First-principles data

PBEsol predicts that a neutral zinc-on-titanium antisite defect (Zn_Ti) in Ti₂PdZn (P4/mmm) (32-atom supercell at +2% (001) epitaxial strain) has a density of states within about 0.4 eV of the Fermi level of 1.072 states/eV per atom. SevenNet-l3i5 (machine-learned potential) predicts that the (111) fluorite-type CoSi₂ surface (thickness t = 15.5 Å) has a surface energy of 1.34 J/m². r2SCAN+D3(BJ)-ATM gives a neutral titanium monovacancy (V_Ti) (next to 6 N) in Ti₆CN₅ (P1̄) (24-site supercell, all Δμ = 0 relative to the elemental phases) (remark: doubtful: it includes the strain energy of another functional's geometry) a defect formation energy of 3.92 eV. PBE gives a neutral lithium interstitial (Liᵢ) in low-temperature Li₃AsO₄ (32-site supercell, all Δμ = 0 relative to the elemental phases) (remark: doubtful: it includes the strain energy of another functional's geometry) a defect formation energy of 1.09 eV. MACE-MPA-0 (machine-learned potential) predicts that a neutral Cu vacancy (8-fold site) in Cu3Se2 (Cm) (30-atom cell, Cu-rich) has a defect formation energy of 0.23 eV. PBEsol predicts that CoCrSi₂ (P2₁) has a density of states within about 0.2 eV of the Fermi level of 0.796 states/eV per atom, a spin polarisation near the Fermi level of -9.96 % and a largest spin moment on one atom of 0.330 μB. PBE+D3(BJ) predicts that bromine-site sulfur (S_Br) in Te₆O₁₁Br₂ (Cmcm) (1 out of 4) has a net spin moment of the cell of 1 μB and a largest spin moment on one atom of 0.563 μB. PBE predicts that a neutral Al interstitial in wurtzite AlN (P63mc) (under -1.5% of biaxial strain in the (0001) plane, 36-atom cell) (remark: doubtful: the result may have an error that comes from the set-up or the analysis) has a largest shift of a host atom of 1.837 Å. HSE06 predicts that the (112̄0) MgZn₂Se₃ surface (P3m1) (thickness t = 8.1 Å) has an electron affinity of 3.29 eV. HSE06+D3(BJ) gives Ag substituting for Ba in Ba2LaTaO6 (C2/m) (1 in 8) a computed widest gap near the Fermi level of 3.558 eV, a computed gap between filled and empty levels of 1.553 eV, a net spin moment of the cell of 1 μB and a largest spin moment on one atom of 0.336 μB. B3LYP gives a neutral H interstitial in Al3AsSb2 (P-4m2) (24-atom cell) (remark: doubtful) a net spin moment of the cell of 0.000 μB and a largest spin moment on one atom of 0.000 μB. HSE06@PBE gives the (001) surface of GaCl2 (Pnna) (9.5 Å film) an ionization potential of 7.62 eV.